Formula & Space group & Method & Energy of formation [eV/atom] \\
\hline
C14H17N3O3 & P-1 & r2SCAN+rVV10 & -0.1 \\
DyCu₂In & Fm3̄m & DFT (r2SCAN) & -0.4 \\
Y8P4Se3 & C2/m & DFT (r2SCAN) & -1.9 \\
La₃Pd₄Au₂ & C2/m & DFT (r2SCAN) & -0.8 \\
C₂₈H₁₈N₆O₁₀Zn₂ & P1̄ & r2SCAN+rVV10 & -0.3 \\
Fe₂RhBr₈ & Cm & r2SCAN+U+rVV10 & -0.6 \\
PbCePdS₃ & P2₁/m & DFT (r2SCAN) & -1.2 \\
CaBi₄Cu₃O₁₂ & Im3̄ & r2SCAN+U & -1.2 \\
CaZnV₂O₆ & P1̄ & r2SCAN+U & -2.5 \\
Li5HF4 & R-3m & DFT (r2SCAN) & -2.6 \\
GaNbF6 & P312 & DFT (r2SCAN) & -2.9 \\
Cr₂TaS₆ & C2/m & r2SCAN+rVV10 & -1.0 \\
Hf6TiIn & P4/mmm & DFT (r2SCAN) & -0.1 \\
BaIr₂Ge₂ & P2₁/c & DFT (r2SCAN) & -0.7 \\
Sr₂Ag₃AlSn₄ & P4̄m2 & DFT (r2SCAN) & -0.4 \\
CoPt5Sb & P4/mmm & DFT (r2SCAN) & -0.2 \\
CaMg₂BiP & P3m1 & r2SCAN+rVV10 & -0.9 \\
Au₆SnBi & Pmm2 & DFT (r2SCAN) & 0.0 \\
Cu2Zn(SO3)2·2H2O & P21/c & DFT (r2SCAN) & -1.1 \\
Sr₂MgAg₃Al₄ & P4̄m2 & DFT (r2SCAN) & -0.2 \\
Ag₄TeSe & C2/c & DFT (r2SCAN) & -0.1 \\
LaMnCuGe₂ & I4̄m2 & DFT (r2SCAN) & -0.6 \\
Ti₃FePd₂Al₃ & P6̄2m & DFT (r2SCAN) & -0.5 \\
Ca₃Ni₄Cu₄ & I4̄3m & DFT (r2SCAN) & -0.1 \\
Ba8Au5F & I-4 & DFT (r2SCAN) & -0.9 \\
Cs₂Ag₂ZrSe₄ & C222 & r2SCAN+rVV10 & -1.2 \\
La₂RuAgC & P4/mmm & DFT (r2SCAN) & -0.3 \\
RuSb₄ & C2/c & r2SCAN+rVV10 & -0.1 \\
PbOsO3 & Fd-3m & DFT (r2SCAN) & -1.1 \\
Ta₄Rh₅As₅ & I4̄ & DFT (r2SCAN) & -0.6 \\
Ba2NiPt4Sb3 & P-4m2 & DFT (r2SCAN) & -0.7 \\
Cs₃TmAc₂Se₆ & C2/m & r2SCAN+rVV10 & -2.1 \\